Compound  Symmetry  Case  Functional  Remark  Calculated band gap [eV]
HfTaV2S8  No. 10  freestanding sheet, thickness of 2 layers  DFT-LDA  -  0.00
Ba2PrSbO6  No. 148  (10-10) facet, 3.5 Å thin film  r2SCAN meta-GGA  doubtful: the gap is so narrow that the bands may be crossed or inverted  0.08
MgCdSeTe  No. 9  (010) facet, 8.8 Å thin film  HSE06 hybrid DFT  -  2.84
SnCoGe  No. 216  (110) facet, 14.5 Å thin film  HSEsol  -  0.00
AuAg4  -  (001) slab, thickness ≈ 10 Å, indexed as {100} in the underlying cubic cell, Cu substituted for the outermost Ag  HSE12+SOC  -  0.00
TaIrZn2  No. 119  (100) facet, 6.3 Å thin film  HSE06 hybrid DFT  -  0.00
Pd2Ni3GeSi3  Amm2  -  LAK  -  0.00
BeSiSb2  I-42d  (110) surface, 12.3 Å film  r2SCAN meta-GGA  -  0.21
CsScCdBr6  No. 149  (11-20) facet, 3.5 Å thin film  HSE06 hybrid DFT  -  4.55
TiAl2  I41/amd  (001) surface, 12.1 Å film  DFT-LDA  -  0.00
Ti3MoGa2  No. 123  -  r2SCAN-L  -  0.00
La3Ti2N6  I4/mmm  (101) surface, 11.6 Å film  r2SCAN meta-GGA  -  0.00
Co2Cu5  No. 139  -  vdW-DF-cx  -  0.00
LaAgF4  P4/mmm  (101) surface, 6.6 Å film  HSE06 hybrid DFT  -  4.93
Cs2VF4  No. 139  (001) facet, 14.6 Å thin film  HSE06 hybrid DFT  not the ground state  1.75
pyrite-type RhO2  -  (110) facet, 10.2 Å thin film  HSE06 hybrid DFT  -  0.00